- Rb2LiLuCl6 in Fm-3m, neutral Li vacancy, 40-atom cell: GGA-PBEsol (remark: doubtful: the moment doesn't fit the electron count, so bands are partly filled on this k-mesh) net spin magnetisation per cell 0.842 μB, largest on-site spin moment 0.069 μB